Computed values

Calculations on Pb substituting for Zr in Zr3O (P6322) (1 in 18) with r2SCAN+SOC yield an average DOS within approximately ±0.4 eV of the Fermi level of 0.631 states/eV per atom.

With r2SCAN, we obtain for Pd13Te3 (#227) an average DOS within approximately ±0.4 eV of the Fermi level of 0.546 states/eV per atom.

Calculations on AlIn2TeSe2 (#8) with r2SCAN+D3(BJ) yield a harmonic mean of the directional hole effective masses of 0.301 m₀.

Calculations on Sn4MnTe4Se (#79) with HSE06 yield a net spin moment of 0.50 μ_B/atom.